First-principles data

formula & symmetry & system & functional & remark & ΔE$_{sub}$ [eV] \\
\hline
SrNi2Zn3 & P6/mmm & Ag substituting for Ni, 1 in 12 & PET-OMat-S (machine-learned potential) & - & 0.2 \\
Y6MoO12 & R-3 & S substituting for O (next to 4 Y), 1 in 36 & HSE & doubtful: the cell isn't fully relaxed & 4.6 \\